DFT results

| Crystal | System | Functional | Remark | Result |
|---|---|---|---|---|
| RuO2* → RuO* + O* on Ru(0001) already carrying 3.9 × 10¹⁴ CO/cm² | cell cross-section 1.02 nm^2 | rev-vdW-DF2 | this method puts whole depositions too far uphill | reaction energy (each species adsorbed separately) -0.56 eV |
| elementary step H2O* + F* → HF* + OH* on Mo(321) | - | rev-vdW-DF2 | not checked against measurements | reaction energy (each species adsorbed separately) 0.41 eV |
| a-SiO2 (4.1 OH/nm²) | reaction [C6H14Si]H* + RuO4 → [C6H14Si]ORuO2(OH)* at a full inhibitor layer of butyl(dimethylamino)dimethylsilane (bound by SiMe2(nBu)(NMe2) + H* → SiC6H15* + C2H7N; 2.1 per nm²), simulation cell cross-section 1.45 nm² | HSE06-D3(BJ)//r2SCAN+rVV10 | not checked against measurements; one patch of a glass that a learned potential made; the slab has a lower form | reaction energy (from the separated reactants to the adsorbed products) -1.95 eV |